Computed values

HSE06 ΔSCF on r2SCAN+rVV10 geometries predicts that a surface Hf atom (bonded to 4 O and 2 F, and to C of the adsorbate; 1.0 Å below the adsorbate-free surface's top heavy atom) beside intact adsorbed Ru(EtCp)2 on surface-fluorinated monoclinic HfO2(001) bearing 7.6 bridging fluorine atoms per square nanometer (at a coverage of 0.95/nm²) (remark: its lab check passed, but had no case like this; one of several forms of this termination; the surface is metastable, as it has a lower form; its calibration, in a metal, may not carry over; less sure, as electrons probably drifted into a level that the hole pulls down; less sure for a transition metal in a compound) has a Hf 4f7/2 core ionization energy (relative to the vacuum level of the surface with no adsorbate, calibrated using one experimental peak) of 22.64 eV.